formula  case  theory  remark  initial-state part of the F 1s shift (relative to F bonded to Mo in gaseous MoF6) [eV]
hydroxylated α-Al2O3(0001), with 15.3 bridging OH per nm²  F atom (in F5Mo; bonded to Mo; accepting an H bond from O; one of 4 alike) of the adsorbed product of the step O-H* + MoF6 → O-MoF5* + HF, coverage 0.73 per nm²  r²SCAN ΔSCF on r²SCAN+rVV10 geometries  not checked against measurements; the product may have lower forms  -2.25